Computed values

The (100) surface of Ir4Ni [I4/m] (11.9 Å film) was studied in DFT-r2SCAN, where its mean distance to the nearest neighbour equals 2.616 Å, its distance between the film's outermost nuclei equals 11.12 Å and its shortest distance between two atoms equals 2.580 Å. The (110) surface plane of Zr4ZnIn [C2/m] (film 3.6 angstroms in thickness) was studied in DFT-r2SCAN, where its mean distance to the nearest neighbour equals 2.896 Å, its distance between the film's outermost nuclei equals 2.216 Å and its shortest distance between two atoms equals 2.793 Å. A film, in (001) orientation, of BaSr (ca. 10 Å thick, outermost barium exchanged for calcium) was studied in DFT-PBEsol, where its mean distance to the nearest neighbour equals 4.020 Å, its height between the outermost atoms equals 7.019 Å and its distance from a replaced site to the nearest atom of the rest of the film equals 3.969 Å. Within DFT-r2SCAN, the (010) surface plane of PtPd5GeSi2 [Amm2] (film 11.2 angstroms in thickness) is found to have a mean distance to the nearest neighbour of 2.399 Å, a distance between the film's outermost nuclei of 9.565 Å and a shortest distance between two atoms of 2.324 Å. The (110) surface plane of NiCuAl2 [P4/mmm] (film 6.1 angstroms in thickness) was studied in DFT-r2SCAN, where its mean distance to the nearest neighbour equals 2.468 Å, its distance between the film's outermost nuclei equals 4.245 Å and its shortest distance between two atoms equals 2.389 Å. Within DFT-r2SCAN, the (100) surface plane of cobalt phosphosulphide (CoPS) [P2_1/c] (film 10.7 angstroms in thickness) is found to have a mean distance to the nearest neighbour of 2.160 Å, a distance between the film's outermost nuclei of 9.006 Å and a shortest distance between two atoms of 2.130 Å. Within DFT-r2SCAN, the (11-20) surface plane of Sr2NiCuP2 [P-6m2] (film 4.0 angstroms in thickness) is found to have a mean distance to the nearest neighbour of 2.407 Å, a distance between the film's outermost nuclei of 2.133 Å and a shortest distance between two atoms of 2.064 Å. The (100) surface plane of Mg3Hf2TiN6 [C2/m] (film 6.6 angstroms in thickness) was studied in DFT-HSE06, where its mean distance to the nearest neighbour equals 2.104 Å, its distance between the film's outermost nuclei equals 4.413 Å and its shortest distance between two atoms equals 2.057 Å. Within DFT-r2SCAN, the (001) surface plane of Mo3IrPt2 [P2/m] (film 13.3 angstroms in thickness) is found to have a mean distance to the nearest neighbour of 2.668 Å, a distance between the film's outermost nuclei of 11.13 Å and a shortest distance between two atoms of 2.642 Å. The (11-20) surface plane of MgSn2As2 [R-3m] (film 4.0 angstroms in thickness) was studied in DFT-r2SCAN, where its mean distance to the nearest neighbour equals 2.628 Å, its distance between the film's outermost nuclei equals 2.150 Å and its shortest distance between two atoms equals 2.622 Å. Within DFT-r2SCAN, the (11-20) surface plane of V2CGe [P6_3/mmc] (film 4.5 angstroms in thickness) is found to have a mean distance to the nearest neighbour of 2.101 Å, a distance between the film's outermost nuclei of 3.331 Å and a shortest distance between two atoms of 1.920 Å. The (001) surface plane of Mg2PdSn2 [I4_1/amd] (film 19.6 angstroms in thickness) was studied in DFT-r2SCAN, where its mean distance to the nearest neighbour equals 2.748 Å, its distance between the film's outermost nuclei equals 17.92 Å and its shortest distance between two atoms equals 2.684 Å.